Calculated properties

Q: What does DFT (r2SCAN) give for ε-Ti2N (P42/mnm)?
A: The computed band gap is 0.00 eV.

Task: estimate the DFT (r2SCAN) result for cubic Ga₈Ir₄Mg₃ (Pm3̄m, No. 221).
Answer: computed band gap 0.00 eV